We ran r²SCAN+D3(BJ) on Na<sub>3</sub>LiWO<sub>5</sub> in P-1, #2 and found that its formation energy is -2.28 eV/atom.
We ran HSE06 on Pb<sub>2</sub>TiSnO<sub>6</sub> in P4/mmm, #123 and found that its formation energy is -1.88 eV/atom.
When Ru<sub>8</sub>CoRhNi<sub>6</sub> in Cm, #8 is calculated with PBEsol, the formation energy is 0.15 eV/atom.
We ran HSE06 on InGa3Al4As8 in C2 and found that its formation energy is -0.53 eV/atom.
We ran PBEsol on Sn<sub>2</sub>GeTe<sub>2</sub>Se<sub>2</sub> in C2/m, #12 and found that its formation energy is -0.22 eV/atom.
When Nb2SnTe6 in C2/m is calculated with PET-OMAD-S (machine-learned potential) (remark: doubtful: it includes the strain energy of another functional's geometry), the formation energy is -0.33 eV/atom.
We ran HSE06 on Sc<sub>2</sub>Ga<sub>3</sub>AlN<sub>6</sub> in C2/m, #12 and found that its formation energy is -0.92 eV/atom.
When CoAuSn<sub>4</sub> in P4/mmm, #123 is calculated with PET-OMat-S (machine-learned potential), the formation energy is -0.09 eV/atom.
When Ag<sub>2</sub>TcI<sub>6</sub> in R-3, #148 is calculated with rVV10, the formation energy is -0.45 eV/atom.
When Ru<sub>4</sub>AuAl<sub>5</sub> in P4/mmm, #123 is calculated with PBEsol, the formation energy is -0.61 eV/atom.
We ran MS1 on ordered Zn<sub>0.25</sub>Cd<sub>0.75</sub>SiAs<sub>2</sub> in C2, #5 (remark: doubtful: it includes the strain energy of another functional's geometry) and found that its formation energy is -0.13 eV/atom.
When Mg2SiGeO6 in C2/m is calculated with HSE06, the formation energy is -2.41 eV/atom.
We ran HSE06 on CdPb<sub>3</sub>Ta<sub>4</sub>O<sub>14</sub> in R-3m, #166 and found that its formation energy is -2.35 eV/atom.
We ran OFR2 on ScHfAg in Pnma, #62 (remark: doubtful: it includes the strain energy of another functional's geometry) and found that its formation energy is -0.09 eV/atom.
We ran OFR2 on PtPdSe4 in C2/m (remark: doubtful: it includes the strain energy of another functional's geometry) and found that its formation energy is -0.37 eV/atom.
We ran HSE06 on SrRu<sub>2</sub>GeAs in I4mm, #107 (remark: doubtful: it includes the strain energy of another functional's geometry) and found that its formation energy is -0.72 eV/atom.
We ran HSE06 on Ti<sub>2</sub>Pt<sub>3</sub>Cu<sub>3</sub> in R32, #155 (remark: doubtful: it includes the strain energy of another functional's geometry) and found that its formation energy is -0.65 eV/atom.
We ran r²SCAN+SOC on ordered La<sub>2</sub>Cu<sub>4</sub>GeSb<sub>2.5</sub>P<sub>0.5</sub> in I-42m, #121 (remark: doubtful: it includes the strain energy of another functional's geometry) and found that its formation energy is -0.63 eV/atom.
When Ba<sub>4</sub>Ta<sub>2</sub>O<sub>9</sub> in P6<sub>3</sub>/m, #176 is calculated with BEEF-vdW, the formation energy is -3.07 eV/atom.
When corundum-type In<sub>2</sub>O<sub>3</sub> is calculated with LAK (remark: doubtful: it includes the strain energy of another functional's geometry), the formation energy is -2.00 eV/atom. Experiment gives In2O3 (R-3c) a formation enthalpy of -925.92 kJ/mol (α, 298 K).
When Ba<sub>8</sub>Te<sub>2</sub>SeSI<sub>4</sub> in Immm, #71 is calculated with PET-OMAD-S (machine-learned potential), the formation energy is -1.69 eV/atom.
We ran MACE-MPA-0 (machine-learned potential) on CdSbO<sub>2</sub>Cl in P2<sub>1</sub>/m, #11 and found that its formation energy is -1.40 eV/atom.
When CsAlSe<sub>2</sub> in Ama2, #40 is calculated with PET-MAD-S 1.6+D3(BJ) (machine-learned potential), the formation energy is -1.35 eV/atom.
When ordered Ba<sub>0.2</sub>Ca<sub>0.8</sub>Se in C2/m, #12 is calculated with r2SCAN, the formation energy is -2.30 eV/atom.
We ran HSE06 on LiNbO3-type ZnGeO3 in R3c and found that its formation energy is -1.61 eV/atom.
When Au4GeO4 in P42/n is calculated with WC (remark: doubtful: it includes the strain energy of another functional's geometry), the formation energy is -0.36 eV/atom.
We ran r2SCAN on MgCd<sub>2</sub>Sn<sub>2</sub>Se<sub>5</sub> in R3m, #160 (remark: doubtful: it includes the strain energy of another functional's geometry) and found that its formation energy is -0.69 eV/atom.
We ran PET-MAD-S 1.6 (machine-learned potential) on InSb2Te2Se2 in P2/m (remark: doubtful: it includes the strain energy of another functional's geometry) and found that its formation energy is -0.26 eV/atom.
We ran r²SCAN+SOC on MoSi2-type Au<sub>2</sub>Al in I4/mmm, #139 and found that its formation energy is -0.33 eV/atom. Experiment gives Au2Al (γ) a formation enthalpy of -0.3617 eV/atom.
We ran LDA on Cu<sub>2</sub>CoIrS<sub>4</sub> in Pm, #6 and found that its formation energy is -0.40 eV/atom.
We ran HSE06 on Rh<sub>2</sub>Cu<sub>2</sub>Zn<sub>3</sub> in R-3m, #166 and found that its formation energy is -0.31 eV/atom.
When Ta<sub>5</sub>W<sub>4</sub>Al in P4/mmm, #123 is calculated with r²SCAN+SOC (remark: doubtful: it includes the strain energy of another functional's geometry), the formation energy is -0.13 eV/atom.